Simulation summary

- N$_3$NbZr$_2$ (P$\bar{3}$m1), substitutional C impurity at the N site (C$_\text{N}$) (next to 6 Zr), on 1 of 12 sublattice sites: PBE N(E) within ~0.4 eV of E$_F$ 0.361 states/eV per atom
- Al$_{11}$Ga (Amm2), neutral Ga-on-Al antisite defect (Ga$_\text{Al}$) (site 8 of 8), supercell size: 36 atoms: PBEsol N(E) within ~0.4 eV of E$_F$ 0.385 states/eV per atom
- NiPtSi$_2$ (Pmn2$_1$): r2SCAN+rVV10 N(E) within ~0.4 eV of E$_F$ 0.269 states/eV per atom
- CuO$_2$Zn (P3m1): LDA N(E) within ~0.4 eV of E$_F$ 0.705 states/eV per atom
- Al$_5$As$_3$GaI$_3$ (Cm): LDA N(E) within ~0.4 eV of E$_F$ 0.208 states/eV per atom
- rock-salt NTi: optB86b-vdW N(E) within ~0.4 eV of E$_F$ 0.402 states/eV per atom
- B2 InPd: r2SCAN N(E) within ~0.4 eV of E$_F$ 0.319 states/eV per atom
- Al$_3$Mg$_5$ (C2), substitutional Cd impurity at the Mg site (Cd$_\text{Mg}$) (site 3 of 3), 20% Cd doping: revPBE+D3(BJ)+SOC N(E) within ~0.4 eV of E$_F$ 0.402 states/eV per atom
- Sb$_2$SiZn (R3m), substitutional Ag impurity at the Zn site (Ag$_\text{Zn}$), on 1 of 7 sublattice sites: LDA N(E) within ~0.4 eV of E$_F$ 0.279 states/eV per atom
- CInMn$_3$ (Pm$\bar{3}$m): r2SCAN N(E) within ~0.4 eV of E$_F$ 0.472 states/eV per atom, spin polarization near the Fermi level -42.10 %, maximum site-projected spin moment 3.427 μ_B
- Ag (Fm-3m): r2SCAN N(E) within ~0.4 eV of E$_F$ 0.279 states/eV per atom
- Hf$_3$SSe$_3$Te$_4$Zr (Cm): PBE+D3(BJ) N(E) within ~0.4 eV of E$_F$ 0.223 states/eV per atom, mixing enthalpy with respect to Cm Hf$_3$ZrSe$_4$Te$_4$ and Cm Hf$_3$ZrS$_4$Te$_4$ 1.225 meV atom⁻¹
- Sn2CGe (R3m): PBE N(E) within ~0.4 eV of E$_F$ 0.208 states/eV per atom
- HfN$_5$Ti$_4$ (C2/m): PBE N(E) within ~0.4 eV of E$_F$ 0.395 states/eV per atom
- NaAlSi (P4/nmm), Mg substituting for Na, 12.5% Mg: r2SCAN+D4 N(E) within ~0.4 eV of E$_F$ 0.152 states/eV per atom
- S$_2$Se$_2$TaW (P3m1), substitutional Sb impurity at the S site (Sb$_\text{S}$) (next to 3 Ta), on 1 of 8 sublattice sites: PBE+D3(BJ) (remark: doubtful: the average over energy may be far from the value at the Fermi level itself, and can even change the other way) N(E) within ~0.4 eV of E$_F$ 0.357 states/eV per atom